Simulation summary

alpha-cristobalite SiO2 in P41212, (001) surface, 5.1 Å film
functional: DFT (LDA)
electron affinity: 4.5 eV
measured: SiO2 (amorphous): electron affinity 0.9 eV (298 K)

ordered LiCl<sub>0.5</sub>Br<sub>0.5</sub> (11-20) surface in #156, 12.0 Å slab
functional: hybrid DFT (HSE06)
electron affinity: 1.6 eV

LiMgAs in F-43m, (110) surface, 11.0 Å film
functional: HSE06@PBE
electron affinity: 2.9 eV

Mg<sub>2</sub>BaP<sub>2</sub> (11-20) surface in #164, 6.6 Å slab
functional: PBE+D4
electron affinity: 3.1 eV

SnZnO<sub>3</sub> (001) surface in #12, 22.6 Å slab
functional: DFT-PBE
electron affinity: 5.8 eV

ZnTe in F-43m, (110) surface, 19.3 Å film
functional: HSE06@PBE
electron affinity: 3.1 eV
measured: ZnTe (F-43m): electron affinity 3.5 eV (approximate value)

InScO3 in C2/m, (001) surface, 13.1 Å film
functional: DFT-PBEsol
electron affinity: 3.8 eV

ordered Sc<sub>0.75</sub>Al<sub>0.25</sub>N (11-20) surface in #166, 6.2 Å slab
functional: DFT-PBEsol
electron affinity: 2.7 eV

Sn<sub>2</sub>GePb (11-20) surface in #156, 4.6 Å slab
functional: DFT (LDA)
electron affinity: 4.5 eV

RbLaO2 in R-3m, (11-20) surface, 7.5 Å film
functional: DFT-PBE
electron affinity: 1.1 eV

TiGeO4 in I41/a, (001) surface, 7.7 Å film
functional: hybrid DFT (HSE06)
electron affinity: 4.3 eV

cubic InN (110) surface, 14.1 Å slab
functional: DFT-PBEsol
electron affinity: 4.9 eV
measured: InN (P63mc): electron affinity 5.8 eV (approximate)

ordered Ga<sub>0.2</sub>Al<sub>0.8</sub>P (100) surface in #82, 17.3 Å slab
functional: MS2
electron affinity: 4.6 eV

ZrO<sub>2</sub>, (001)-cut slab, t ≈ 8 Å, outermost Zr atoms replaced with Sn
functional: HSE06@PBE
electron affinity: 4.1 eV

SnPb<sub>4</sub>MgS<sub>6</sub> (110) surface in #10, 10.8 Å slab
functional: hybrid DFT (HSE06)
electron affinity: 3.8 eV

BiTeI in #186, freestanding sheet, 1 monolayer
functional: rVV10
remark: doubtful
electron affinity: 4.2 eV